SiSn [P6_3mc, No. 186]; vdW-DF-cx; softest optical mode frequency at q = 0 (negative if unstable) 43.86 cm-1
LaPdPb [P-6m2]; PET-OMAD-S (machine-learned potential); softest optical mode frequency at q = 0 (negative if unstable) 51.69 cm-1
AmI2 [P21/c]; r2SCAN (remark: doubtful); softest optical mode frequency at q = 0 (negative if unstable) 29.28 cm-1
Cd4Na2KCsP4 [I4mm, No. 107]; PET-OMAD-S (machine-learned potential); softest optical mode frequency at q = 0 (negative if unstable) 57.34 cm-1
L12 YPt3 [Pm-3m]; PBEsol; softest optical mode frequency at q = 0 (negative if unstable) 124.0 cm-1
LiNbIrTl [F-43m]; WC; softest optical mode frequency at q = 0 (negative if unstable) 146.8 cm-1
TaZnAl2 [I-4m2]; HSE12s; softest optical mode frequency at q = 0 (negative if unstable) 139.5 cm-1
Cu7Ir [P4/mmm, No. 123]; PET-OMat-S (machine-learned potential); softest optical mode frequency at q = 0 (negative if unstable) 105.9 cm-1
Cu7Rh [Fm-3m, No. 225]; HSE06; softest optical mode frequency at q = 0 (negative if unstable) 101.8 cm-1
Y4CPb2 [I4/mmm, No. 139]; PBEsol; softest optical mode frequency at q = 0 (negative if unstable) 64.26 cm-1
NbMoCdC [P-3m1]; PBEsol; softest optical mode frequency at q = 0 (negative if unstable) 58.03 cm-1
Ni2PdPt2Fe3 [Pmmm, No. 47]; SevenNet-0 (machine-learned potential) (remark: doubtful: it relaxed to a cell whose proportions differ from the given one's by over 8%); softest optical mode frequency at q = 0 (negative if unstable) 42.88 cm-1